DFT results

Mg4Ag5Sn (space group P4/mmm), (110) surface, 7.2 Å film; DFT-r2SCAN; E_surf: 0.74 J/m2
(110) ScVFe2 surface (space group P4/mmm, no. 123), 8.2 Å film; DFT-r2SCAN (remark: doubtful: a missing or small moment may come from starting with too little spin, or none); E_vac − E_F: 4.08 eV
(001) V3Ru surface (space group Cmcm, no. 63), 8.4 Å film; DFT-r2SCAN; E_surf: 3.06 J/m2
VTe2H (space group R3m, no. 160); PBEsol+DMFT; largest long-lived d-shell local moment in the paramagnetic state: 0.000 μ_B; largest instantaneous d-shell magnetic moment: 1.817 μ_B
CaY8 (space group I4/mmm, no. 139), neutral carbon interstitial defect, 27-atom cell, Y-rich; MS-PBEl (remark: doubtful: it includes the strain energy of another functional's geometry); formation energy E_f: -0.88 eV
(110) KCuH2 surface (space group C2/m, no. 12), 16.6 Å film; mTASK; ionisation energy: 2.40 eV
(100) Rb4IrO4 surface (space group I4/m, no. 87), 12.2 Å film; DFT-PBEsol (remark: not the ground state); E_surf: 0.44 J/m2
chalcopyrite MgGeP2, copper substitutional on magnesium, 1 in 10; mBEEF (remark: doubtful: it includes the strain energy of another functional's geometry); substitutional energy: 2.00 eV
(001) TiTa2Nb6 surface (space group C2/m, no. 12), 10.0 Å film; DFT-HSE06; calculated energy band gap: 0.00 eV
Rb4ZnP2 (space group R-3m); WC (remark: doubtful: it includes the strain energy of another functional's geometry); formation enthalpy: -0.37 eV/atom
Pt11In5 (space group P2/m, no. 10), neutral platinum vacancy (site 6 of 7), 32-atom cell, Pt-rich; DFT-PBEsol; formation energy E_f: 1.14 eV
SrLa2AlO (space group P2/m, no. 10), boron substitutional on oxygen, 1 in 6; DFT-r2SCAN; lattice parameter along the a axis: 5.130 Å; unit-cell parameter b: 5.140 Å; unit cell dimension c: 5.134 Å; mean dopant–neighbour distance over the 6 closest atoms: 2.593 Å; per-atom volume change ΔV/V_0: 3.858 %
Nb3Ru4Al (space group P4/mmm, no. 123), neutral niobium vacancy (14-fold site), 32-atom cell; DFT-r2SCAN; mean density of states in a window of roughly ±0.4 eV centred on E_F: 0.600 states/eV per atom
ScAgCuAl (space group F-43m); OFR2; mean density of states in a window of roughly ±0.4 eV centred on E_F: 0.402 states/eV per atom
Y3Ag2Si4 (space group C2/m), (010) surface, 6.3 Å film; DFT-HSE06; calculated energy band gap: 0.00 eV
Pd2ZnIn2 (space group P4/mbm); DFT-PBEsol; formation enthalpy: -0.42 eV/atom